DFT results

| Compound | System | Method | Remark | Vacuum level offset ΔE_vac (positive polar face minus negative polar face) [eV] |
|---|---|---|---|---|
| wurtzite AlN (0001) slab model (space group P63mc, 2 cation layers, no substrate) | 2×2 lateral supercell (A = 33 Å²), F⁻ anions added on the positive polar face and H⁺ cations on the negative one, 3 per face | LDA on r2SCAN+rVV10 geometries | not checked against measurements; sensitive to the arrangement of H | 4.40 |
| a free-standing (001) film of 6 cation layers cut from polar orthorhombic (Pca21) Hf0.5Zr0.5O2 | polar axis c, Hf and Zr in alternate planes, with 2 × (OH⁻ added on the positive face and H⁺ added on the negative face) per 26 Å² cell, faces named by its polarization as cut | r2SCAN+rVV10 | not checked against measurements; the film left that phase as it relaxed, and what it became depends on the search; sensitive to the arrangement of H | 0.00 |
| a free-standing (111) film of 5 cation layers cut from polar orthorhombic (Pca21) HfO2 | polar axis c, at +3% biaxial strain, with 1 × (OH⁻ added on the positive face and H⁺ added on the negative face) per 48 Å² cell | LDA on r2SCAN+rVV10 geometries | not checked against measurements; sensitive to the arrangement of H | 0.78 |
| a free-standing (001) film of 6 cation layers cut from polar orthorhombic (Pca21) ZrO2 | polar axis c, with 1 HCl taken up on each face per 27 Å² cell, faces named by its polarization as cut | HSE06 on r2SCAN+rVV10 geometries | not checked against measurements; the film left that phase as it relaxed, and what it became depends on the search; sensitive to the arrangement of H | -0.28 |
| wurtzite GaN (0001) slab model (space group P63mc, 2 cation layers, no substrate) | (2×2) surface cell, OH⁻ on the positive face and H⁺ on the negative face, 3 of each added per 35 Å² | PBEsol on r2SCAN+rVV10 geometries | not checked against measurements; sensitive to the arrangement of H | 2.29 |